First-principles data

compound	symmetry	system	functional	remark	result
α-quartz SiO2	P3_221	nearest-neighbor C_Si–Cu_i pair, charge +2, spin 1/2, about C1 symmetry, nucleus: O with 1 Si at 1.61 Å and 1 Cu at 1.80 Å, 1.8 Å from the atom with the most spin	DD-PBE0 on HSE06 geometries	-	¹⁷O hyperfine coupling (A_xx + A_yy + A_zz)/3 -19.0 MHz; electron–nuclear dipolar coupling constant T for ¹⁷O (A∥ = A_iso + 2T) -13.9 MHz; integrated spin magnetization in the atom's Voronoi volume 0.073 electrons
beta-Si3N4	-	nearest-neighbor O_N–Si_N pair, in its lowest form at each charge	DD-r2SCAN	not checked against measurements	lowest principal value of the defect elastic dipole, q = -2, Fermi energy at the valence-band maximum (expansion positive) 19.6 eV; second-largest principal value of the elastic dipole tensor P_ij at q = -2 with the Fermi level at the valence band edge (positive sign for expansion) 28.4 eV; maximum principal elastic dipole, charge -2, E_F − E_VBM = 0 (positive for expansion) 35.5 eV
gaseous W(OMe)3	-	name: trimethoxotungsten	ωB97X-D3(BJ)	-	ZPVE 3.418 eV
the aqueous equilibrium [MoO2(O2)(OH)]⁻ ⇌ [MoO3(O2)]²⁻ + H⁺	-	ligand, in any protonation state: peroxide	DLPNO-CCSD(T)/CBS//B3LYP-D4 plus ωB97M-V/SMD solvation with no outer waters and a literature proton hydration energy	the same calculation in ωB97M-V/SMD missed its lab check; the method's mean absolute error on like measurements is 4.4 log units	pKa (25 °C) 13.0